Relaxed structures from a DFT study of these cases:
- a Si dangling bond (backed by three Si, a model of the Pb1 centre) with Sb in place of the Si near the interface of Si4O5N2 on Si(001)
- a Si dangling bond (backed by three Si, a model of the Pb1 centre) near the interface of Si4O5N2 on Si(001)

They can include metastable forms and reference structures, such as a clean host or a free molecule. Learned potentials proposed many of the starting structures, and made any amorphous part.

A periodic cell (H5N22O54SbSi153), relaxed in HSE06:
235
Lattice="11.5491 0 0 0 11.5491 0 -0.5436 -0.5228 28.8671" pbc="T T T"
O 10.856 7.259 0.137
O 0.396 11.354 0.337
O 3.299 11.32 0.352
Si 10.304 11.415 0.523
Si 9.291 3.827 0.567
O 5.186 6.034 0.624
Si 4.941 11.253 0.632
Si 2.192 3.572 0.68
Si 4.631 7.548 0.669
Sb 2.103 7.632 0.662
Si 5.173 3.29 0.829
Si 9.429 7.437 0.994
Si 1.846 11.369 1.156
Si 9.564 1.786 1.829
O 5.557 8.074 1.896
Si 9.556 9.568 1.967
Si 5.48 1.461 2.139
Si 5.477 5.229 2.061
Si 1.822 5.505 2.083
Si 9.383 5.506 2.227
Si 1.847 1.842 2.253
Si 5.538 9.674 2.309
Si 1.832 9.458 2.428
Si 7.583 1.718 3.271
Si 11.357 1.861 3.425
Si 7.401 5.589 3.434
Si 11.405 5.555 3.44
Si 7.626 9.651 3.402
Si 3.668 5.563 3.537
Si 11.338 9.449 3.528
Si 3.705 1.725 3.648
Si 3.704 9.569 3.768
Si 7.505 7.604 4.712
Si 7.587 -0.066 4.829
Si 7.502 3.639 4.751
Si 11.359 7.493 4.824
Si 11.364 11.447 4.792
Si 3.715 3.683 4.936
Si 11.38 3.701 4.874
Si 3.706 7.514 4.894
Si 3.648 11.453 5.073
Si 9.41 7.529 6.146
Si 9.481 -0.105 6.203
Si 1.753 3.682 6.245
Si 5.655 3.665 6.237
Si 9.418 3.696 6.177
Si 1.739 7.532 6.198
Si 5.65 7.554 6.197
Si 5.666 11.427 6.235
Si 1.667 -0.114 6.262
Si 9.422 5.628 7.549
Si 1.711 9.475 7.542
Si 9.448 9.478 7.516
Si 1.727 1.78 7.62
Si 5.636 1.762 7.611
Si 9.46 1.79 7.583
Si 1.749 5.627 7.587
Si 5.656 5.625 7.563
Si 5.625 9.481 7.561
Si 3.683 1.751 8.927
Si 3.703 5.633 8.922
Si 11.358 5.632 8.932
Si 3.653 9.496 8.874
Si 7.545 9.49 8.918
Si 11.361 9.486 8.909
Si 7.545 1.757 8.957
Si 11.37 1.779 8.967
Si 7.539 5.631 8.959
Si -0.17 -0.162 10.317
Si 3.663 -0.169 10.288
Si 7.531 -0.162 10.329
Si -0.17 3.697 10.299
Si 3.69 3.677 10.263
Si 7.528 3.682 10.282
Si -0.17 7.588 10.275
Si 3.664 7.598 10.257
Si 7.537 7.584 10.287
Si 9.443 3.646 11.621
Si 1.776 3.661 11.637
Si 5.602 3.684 11.63
Si 9.469 7.611 11.633
Si 5.587 7.664 11.611
Si 1.768 -0.17 11.691
Si 5.569 -0.161 11.665
Si 9.463 -0.154 11.689
Si 1.751 7.563 11.656
Si 9.488 5.617 12.841
Si 5.54 5.696 12.842
Si 5.567 1.759 13.017
Si 1.76 5.59 12.961
Si 1.75 1.759 13.059
Si 9.448 1.763 13.057
Si 1.806 9.464 13.083
Si 5.619 9.524 13.114
Si 9.453 9.496 13.08
Si 7.519 5.777 14.032
Si -0.207 5.442 14.248
Si 3.7 5.673 14.303
Si -0.179 1.715 14.44
Si 7.484 1.725 14.38
Si 3.677 1.814 14.434
Si -0.148 9.423 14.403
Si 3.716 9.459 14.527
Si 7.559 9.628 14.517
Si 7.333 3.863 15.278
Si -0.12 7.365 15.529
Si 7.533 7.545 15.58
Si 3.614 3.81 15.74
Si -0.183 -0.228 15.808
Si 3.733 -0.098 15.814
Si -0.262 3.62 15.831
Si 3.742 7.468 15.865
Si 7.62 -0.01 16.059
Si 9.066 3.862 16.745
Si 5.626 4.446 16.788
Si 9.487 7.077 16.769
Si 5.787 6.797 16.94
Si 1.695 6.873 16.919
Si 1.747 0.192 17.02
H 1.731 1.692 17.014
Si 1.707 4.372 17.058
Si 5.572 -0.034 17.313
N 9.29 5.428 17.412
Si 9.681 -0.036 17.476
O 8.295 2.758 17.766
O 1.394 7.833 18.224
O 5.354 10.121 18.208
O 6.037 3.95 18.332
N 5.642 1.349 18.428
N 9.76 7.635 18.404
O 9.473 10.231 18.447
O 10.237 1.111 18.543
O 1.98 3.712 18.544
O 6.293 6.98 18.495
Si 6.896 2.599 18.598
Si 9.695 6.013 18.945
Si 1.843 -0.048 19.355
Si 9.386 8.94 19.413
O 11.125 5.454 19.46
N 3.557 -0.097 19.613
O 3.419 8.673 19.568
Si 4.425 9.948 19.552
Si 1.814 8.373 19.681
Si 4.535 1.326 19.792
N 1.044 1.49 19.944
Si 7.138 7.072 19.877
Si 10.87 1.314 20.042
Si 1.918 3.043 20.023
N 7.8 8.674 20.009
N 1.191 9.989 20.042
O 7.4 2.316 20.099
N 8.48 5.933 20.121
N 3.476 2.526 20.57
O 1.356 7.105 20.674
O 10.379 9.027 20.745
O 7.554 -0.297 20.819
Si 0.44 5.71 20.813
O 5.412 9.715 20.807
O 10.623 -0.014 20.917
O 10.148 2.481 20.91
H 6.136 6.849 20.921
O 1.317 4.3 20.962
Si 7.013 9.748 21.067
Si 7.041 1.192 21.231
Si -0.09 10.184 21.176
N 5.362 1.169 21.339
Si 9.008 5.652 21.727
N 10.742 5.886 22.022
H 2.9 0.519 22.086
Si 3.874 1.614 22.071
O 8.636 4.157 22.212
Si 9.249 2.67 22.269
O 7.982 1.665 22.454
O 8.074 6.688 22.55
O 7.306 9.267 22.596
O 0.556 10.343 22.667
Si 7.209 7.815 23.307
O 5.621 7.437 23.362
O 3.943 2.044 23.643
O 10.154 2.443 23.579
H 1.202 4.693 23.728
Si 10.946 6.169 23.712
O 10.805 7.75 24.079
Si 1.012 10.877 24.157
H 7.05 4.385 24.314
N 0.835 5.443 24.296
O 3.221 8.101 24.349
O 2.511 -0.064 24.37
O 9.624 5.549 24.436
O 0.044 0.536 24.595
Si 4.701 7.522 24.689
Si 3.581 1.041 24.913
Si 10.49 1.653 24.943
N 7.815 7.753 24.907
N 7.088 4.955 25.145
N 0.883 9.485 25.142
Si 8.36 6.091 25.295
O 4.911 0.27 25.418
O 4.593 6.038 25.371
Si 10.908 8.752 25.355
O 9.785 9.904 25.46
O 9.22 0.911 25.618
Si 2.19 8.484 25.56
N 5.373 8.634 25.817
Si 1.321 5.526 25.949
O 11.035 2.747 25.987
Si 7.055 8.839 26.027
N 7.271 10.561 26.039
O 3.037 1.951 26.135
Si 5.721 5.144 26.154
O 1.783 7.051 26.192
Si 8.902 11.012 26.266
O 2.452 4.455 26.385
Si 5.923 -0.073 26.656
O 10.876 7.899 26.72
O 2.953 9.307 26.711
N 5.083 3.68 26.796
N 8.847 6.154 26.917
Si 3.391 3.29 27.015
N -0.028 5.234 26.988
Si 4.471 9.099 27.188
O 6.47 1.31 27.3
Si -0.413 3.597 27.35
O 6.286 6.025 27.402
Si 10.433 6.494 27.402
O 7.452 8.377 27.537
Si 6.056 2.758 27.934
Si 7.612 6.793 27.926
N 5.084 10.555 27.884
O 9.229 11.008 27.858
O 0.689 2.855 28.251
O 9.841 3.561 28.279
O 4.503 7.913 28.266
O 7.399 3.436 28.52
N 3.173 3.004 28.732

A periodic cell (H5N22O54SbSi153, charge -1, net moment 1 μB), relaxed in HSE06:
235
Lattice="11.5491 0 0 0 11.5491 0 -0.5436 -0.5228 28.8671" pbc="T T T"
O 11.039 7.274 0.135
O 0.391 11.373 0.328
Si 5.995 7.519 0.382
O 3.293 11.31 0.366
Si 10.297 11.425 0.523
Si 9.277 3.851 0.562
O 5.313 6.045 0.601
Si 4.935 11.229 0.638
Si 2.184 3.579 0.684
Sb 2.251 7.59 0.693
Si 5.166 3.314 0.826
Si 9.585 7.481 0.951
Si 1.835 11.349 1.159
Si 9.555 1.803 1.826
O 5.705 8.049 1.916
Si 9.583 9.58 1.982
Si 5.476 1.465 2.119
Si 5.463 5.262 2.052
Si 1.784 5.509 2.086
Si 1.845 1.832 2.248
Si 9.399 5.555 2.201
Si 5.534 9.634 2.297
Si 1.784 9.412 2.397
Si 7.576 1.725 3.265
Si 11.355 1.866 3.422
Si 7.411 5.603 3.416
Si 7.628 9.669 3.4
Si 11.386 5.542 3.455
Si 3.652 5.579 3.512
Si 3.708 1.724 3.637
Si 11.33 9.473 3.556
Si 3.678 9.536 3.72
Si 7.512 3.653 4.737
Si 7.51 7.616 4.702
Si 7.601 -0.055 4.828
Si 11.372 -0.085 4.808
Si 11.351 7.495 4.823
Si 3.718 3.691 4.915
Si 11.379 3.695 4.886
Si 3.695 7.511 4.886
Si 3.656 11.429 5.037
Si 9.406 7.532 6.147
Si 9.486 -0.093 6.211
Si 1.762 3.681 6.24
Si 5.658 3.671 6.22
Si 9.416 3.692 6.182
Si 1.732 7.531 6.196
Si 5.649 7.557 6.182
Si 5.668 11.423 6.219
Si 1.687 -0.112 6.256
Si 9.421 5.628 7.549
Si 1.713 9.476 7.537
Si 9.448 9.482 7.515
Si 1.741 1.781 7.617
Si 5.635 1.764 7.595
Si 9.458 1.795 7.594
Si 1.749 5.625 7.584
Si 5.654 5.628 7.553
Si 5.624 9.481 7.552
Si 3.692 1.754 8.927
Si 3.704 5.634 8.918
Si 11.358 5.63 8.93
Si 3.654 9.496 8.87
Si 7.542 9.491 8.914
Si 11.362 9.489 8.906
Si 7.537 1.756 8.956
Si 11.378 1.78 8.964
Si 7.535 5.63 8.955
Si -0.169 -0.161 10.316
Si 3.665 -0.169 10.286
Si 7.527 -0.163 10.329
Si -0.167 3.696 10.299
Si 3.692 3.679 10.263
Si 7.523 3.682 10.281
Si -0.169 7.589 10.273
Si 3.664 7.598 10.255
Si 7.535 7.584 10.284
Si 9.442 3.644 11.618
Si 1.778 3.661 11.638
Si 5.602 3.685 11.634
Si 9.468 7.61 11.63
Si 5.585 7.662 11.611
Si 1.769 -0.171 11.69
Si 5.567 -0.163 11.668
Si 9.462 -0.155 11.687
Si 1.751 7.562 11.655
Si 9.488 5.615 12.84
Si 5.539 5.696 12.845
Si 5.565 1.757 13.02
Si 1.76 5.59 12.962
Si 1.75 1.757 13.06
Si 9.446 1.762 13.058
Si 1.805 9.463 13.083
Si 5.617 9.522 13.117
Si 9.452 9.495 13.08
Si 7.52 5.774 14.034
Si -0.209 5.441 14.25
Si 3.698 5.672 14.306
Si -0.181 1.713 14.441
Si 7.482 1.722 14.383
Si 3.675 1.811 14.438
Si -0.15 9.421 14.406
Si 3.713 9.457 14.53
Si 7.558 9.625 14.519
Si 7.331 3.86 15.28
Si -0.122 7.362 15.535
Si 7.534 7.541 15.583
Si 3.61 3.809 15.743
Si -0.187 -0.23 15.812
Si 3.729 -0.101 15.819
Si -0.265 3.617 15.834
Si 3.74 7.466 15.869
Si 7.613 -0.014 16.064
Si 9.062 3.857 16.749
Si 5.623 4.445 16.788
Si 9.485 7.072 16.776
Si 5.787 6.795 16.943
Si 1.693 6.871 16.927
Si 1.743 0.187 17.027
H 1.728 1.687 17.022
Si 1.703 4.368 17.065
Si 5.566 -0.039 17.322
N 9.288 5.422 17.418
Si 9.677 -0.04 17.482
O 8.288 2.753 17.768
O 1.397 7.83 18.232
O 5.347 10.117 18.218
O 6.031 3.946 18.333
N 5.634 1.346 18.434
N 9.756 7.628 18.411
O 9.47 10.223 18.448
O 6.292 6.976 18.496
O 10.23 1.105 18.55
Si 6.889 2.595 18.602
O 1.975 3.707 18.551
Si 9.687 6.006 18.954
Si 1.838 -0.054 19.364
Si 9.38 8.934 19.419
O 11.117 5.449 19.47
N 3.552 -0.102 19.62
O 3.416 8.668 19.584
Si 4.423 9.944 19.567
Si 1.809 8.367 19.693
Si 4.528 1.323 19.801
Si 7.132 7.067 19.886
N 1.037 1.485 19.951
Si 1.91 3.04 20.033
N 7.794 8.671 20.012
N 1.185 9.985 20.047
Si 10.862 1.309 20.051
O 7.392 2.314 20.103
N 8.47 5.923 20.125
N 3.468 2.521 20.578
O 1.344 7.1 20.681
O 10.375 9.022 20.747
O 7.548 -0.297 20.816
Si 0.424 5.705 20.831
O 5.414 9.713 20.818
O 10.617 -0.021 20.922
O 10.138 2.478 20.915
H 6.121 6.844 20.92
O 1.306 4.295 20.969
Si 7.017 9.745 21.081
Si 7.036 1.188 21.236
Si -0.095 10.177 21.186
N 5.356 1.168 21.345
Si 8.994 5.654 21.738
N 10.724 5.88 22.033
H 2.899 0.509 22.088
Si 3.867 1.608 22.084
O 8.624 4.156 22.222
Si 9.242 2.67 22.279
O 7.976 1.663 22.456
O 8.064 6.704 22.536
O 7.333 9.274 22.604
O 0.557 10.337 22.668
O 5.62 7.491 23.348
Si 7.218 7.822 23.33
O 10.147 2.442 23.584
O 3.932 2.04 23.651
H 1.172 4.71 23.724
Si 10.92 6.19 23.729
O 10.795 7.786 24.028
H 7.179 4.346 24.243
Si 1.003 10.869 24.167
N 0.817 5.465 24.292
O 2.498 -0.062 24.371
O 3.21 8.113 24.353
O 9.612 5.594 24.488
O 0.025 0.527 24.582
Si 4.69 7.515 24.676
Si 3.566 1.039 24.928
Si 10.476 1.642 24.949
N 7.807 7.745 24.925
N 7.105 4.915 25.07
O 4.565 5.98 25.229
N 0.871 9.481 25.151
Si 10.886 8.752 25.337
O 4.893 0.266 25.427
Si 8.33 6.085 25.382
O 9.775 9.914 25.453
O 9.201 0.906 25.613
Si 2.182 8.481 25.573
N 5.359 8.589 25.846
Si 1.301 5.527 25.949
O 11.038 2.727 25.987
Si 5.706 5.105 26.024
N 7.247 10.558 26.027
O 3.013 1.949 26.141
Si 7.046 8.823 26.052
O 1.77 7.048 26.198
Si 8.878 11.005 26.267
O 2.434 4.45 26.363
Si 5.907 -0.082 26.666
O 10.846 7.861 26.668
O 2.947 9.295 26.725
N 5.071 3.672 26.757
Si 3.379 3.299 27.009
N -0.051 5.22 26.971
N 8.786 6.149 27.013
O 6.284 6.077 27.168
Si 4.46 9.062 27.221
O 6.448 1.308 27.307
Si -0.42 3.587 27.347
Si 10.396 6.477 27.398
O 7.507 8.429 27.541
Si 6.042 2.771 27.919
N 5.074 10.54 27.889
O 9.216 11.018 27.857
Si 7.491 6.853 28.1
O 0.687 2.855 28.251
O 9.831 3.523 28.267
O 4.418 7.925 28.355
O 7.383 3.452 28.512
N 3.165 3.031 28.729
